First-principles data

Calculations on the (1 1 0) orthorhombic K$_{2}$Pd$_{2}$CoS$_{4}$ surface (Fmmm) (10.5 Å thick layer) with HISS (remark: doubtful: this k-mesh is coarse for a metal) yield an ionization potential of 4.88 eV. With r²SCAN, we obtain for SrGeOSe2 (P212121) a direction-averaged hole mass m$_{h}$ (harmonic mean) of 0.792 m_e. With TASK, we obtain for a sheet of Bi2STeI2 (Pm) (1 layer) (remark: doubtful) an electron affinity of 4.11 eV. With MS-B86bl, we obtain for Cl substituting for Se in Cu2HgSnS2Se2 (Fmm2) (25% Cl) a total spin moment per cell of 0.911 μ_B and a largest single-site spin moment (m$_{max}$) of 0.169 μ_B. Calculations on Sc8RuCu2 (C2/m) with HSE (remark: doubtful: it includes the strain energy of another functional's geometry) yield an enthalpy of formation of -0.33 eV atom⁻¹. Calculations on trigonal ordered HfSe$_{1.4}$Te$_{0.6}$ (P3m1) with r²SCAN+D3(BJ) yield an a of 3.805 angstrom and a unit-cell parameter c of 32.02 angstrom. Calculations on the (110) surface of Ti4TaRu3Al2 (P4mm) (8.5 Å film) with GGA-PBEsol yield a work function Φ of 4.46 eV. With GGA-PBEsol, we obtain for a Mo dopant on a Si site (site 2 of 2) in kyanite (Al$_{2}$SiO$_{5}$) (substituted fraction x = 1/4) a total spin moment per cell of 2 μ_B and a largest single-site spin moment (m$_{max}$) of 1.048 μ_B.